Simulation summary

At the DFT (PBE) level, Mg4SnSiO8 (space group F-43m) (+3% biaxial strain in the (001) plane) shows a frequency of the lowest Γ-point optical mode (negative values denote imaginary frequencies) of 127.3 cm^-1, a mean high-frequency relative permittivity of 3.429, a long-wavelength refractive index n∞ averaged over polarisation directions of 1.852 and a birefringence (ne − no) of -0.024.

At the PET-OMat-S (machine-learned potential) level, NbSi (space group Cmmm) shows a frequency of the lowest Γ-point optical mode (negative values denote imaginary frequencies) of -90.94 cm^-1.

According to DFT (PBEsol), rutile MgF2 (space group P42/mnm) (-1% biaxial strain in the (001) plane) has a frequency of the lowest Γ-point optical mode (negative values denote imaginary frequencies) of 76.18 cm^-1, a mean high-frequency relative permittivity of 2.003, a long-wavelength refractive index n∞ averaged over polarisation directions of 1.415 and a birefringence (ne − no) of 0.014. Experimentally, unstrained MgF2 (P42/mnm) has a refractive index of 1.38 (at 500 nm) and a size of the birefringence of 0.012 (single crystal, green light, optically positive). Experimentally, unstrained MgF2 (rutile, P42/mnm) has an electronic permittivity of 1.9.

At the PBE+D3(BJ) level, 2H-WSe2 (-1.6% (0001) biaxial strain) shows a frequency of the lowest Γ-point optical mode (negative values denote imaginary frequencies) of 28.06 cm^-1, a mean high-frequency relative permittivity of 13.10 and a long-wavelength refractive index n∞ averaged over polarisation directions of 3.619. Experiment gives unstrained WSe2 (P63/mmc) a refractive index of 4.5.

At the DFT (PBEsol) level, a 2D slab of CdI2 shows a frequency of the lowest Γ-point optical mode (negative values denote imaginary frequencies) of 53.26 cm^-1.

According to MACE-MPA-0 (machine-learned potential), Hf3MoN2 (space group Amm2) has a frequency of the lowest Γ-point optical mode (negative values denote imaginary frequencies) of 40.56 cm^-1.

According to PBE+D3(BJ), Al4TeSe2S (space group P3m1) (at the lattice parameters of Ga4TeSe2S) has a frequency of the lowest Γ-point optical mode (negative values denote imaginary frequencies) of 28.56 cm^-1.

According to r2SCAN meta-GGA, AgIn (space group C2/m) (-3.6% biaxial strain in the (001) plane, other dimensions held) has a frequency of the lowest Γ-point optical mode (negative values denote imaginary frequencies) of 64.23 cm^-1.

According to Stillinger-Weber (force field), HgCdSTe (space group P3m1) (+1.5% uniaxial strain along [11-20], other dimensions held) has a frequency of the lowest Γ-point optical mode (negative values denote imaginary frequencies) of 59.73 cm^-1.

According to MACE-MPA-0+D3(BJ) (machine-learned potential), RbScHf2O6 (space group Amm2) has a frequency of the lowest Γ-point optical mode (negative values denote imaginary frequencies) of 85.30 cm^-1.

According to SevenNet-0 (machine-learned potential), GaN (under an applied pressure of 5 GPa) has a frequency of the lowest Γ-point optical mode (negative values denote imaginary frequencies) of 133.6 cm^-1.

At the DFT-LDA level, Ag3Al (space group Fm-3m) shows a frequency of the lowest Γ-point optical mode (negative values denote imaginary frequencies) of 121.0 cm^-1.

At the PET-MAD-S 1.6 (machine-learned potential) level, Cd2SeTe (space group R-3m) (at the lattice parameters of Sn2SeTe) shows a frequency of the lowest Γ-point optical mode (negative values denote imaginary frequencies) of -68.48 cm^-1.

According to DFT (PBEsol), BaS (space group P63/mmc) (+2.4% uniaxial strain along [1-100], other dimensions held) has a frequency of the lowest Γ-point optical mode (negative values denote imaginary frequencies) of 44.01 cm^-1.

According to PBE+D3(BJ), HfSnS4 (space group P-3m1) (-1.2% (0001) biaxial strain) has a frequency of the lowest Γ-point optical mode (negative values denote imaginary frequencies) of 26.15 cm^-1 and a mean high-frequency relative permittivity of 8.437.

According to DFT (PBEsol), Si (space group C2/m) has a frequency of the lowest Γ-point optical mode (negative values denote imaginary frequencies) of 71.91 cm^-1.